[r2SCAN+rVV10] ThPo2 [P-3m1]: volume = 42.1 Å³ per atom